{"formula": "Bi2OS2", "sg": "Cmc21", "case": "Pb substituting for Bi (3-fold site), 1 in 12", "xc": "vdW-DF3-opt2", "remark": "doubtful: it includes the strain energy of another functional's geometry", "ΔE_sub [eV]": 0.70}
{"formula": "Ca4LuB3O10", "sg": "Cm", "case": "boron-site aluminum (AlB) (site 2 of 2), 1 in 6", "xc": "r2SCAN+D3(BJ)-ATM", "ΔE_sub [eV]": 0.38}
{"formula": "RbK3Au2P2", "sg": "Pm", "case": "potassium-site barium (BaK) (site 2 of 3), 1 in 12", "xc": "HSE06", "remark": "doubtful: it includes the strain energy of another functional's geometry", "ΔE_sub [eV]": 0.15}
{"formula": "Cd3Zn5Se4Te4", "sg": "R3m", "case": "selenium-site sulfur (SSe) (site 4 of 4), 1 in 12", "xc": "r²SCAN", "ΔE_sub [eV]": -0.12}
{"formula": "stannite Cu2CdGeSe4", "case": "selenium-site phosphorus (PSe), 1 in 16", "xc": "r2SCAN+SOC", "remark": "doubtful: it includes the strain energy of another functional's geometry", "ΔE_sub [eV]": 0.89}
{"formula": "Ga2SeTe2", "sg": "Cm", "case": "tellurium-site antimony (SbTe), 1 in 14", "xc": "LDA", "remark": "doubtful: it includes the strain energy of another functional's geometry", "ΔE_sub [eV]": 1.01}
{"formula": "LiBC4N4", "sg": "P-43m", "case": "Ge substituting for B, 1 in 4", "xc": "r²SCAN", "ΔE_sub [eV]": 5.13}
{"formula": "SrCa8Sb6", "sg": "R-3", "case": "Sn substituting for Sb, 1 in 12", "xc": "AM05", "remark": "doubtful: it includes the strain energy of another functional's geometry", "ΔE_sub [eV]": 1.59}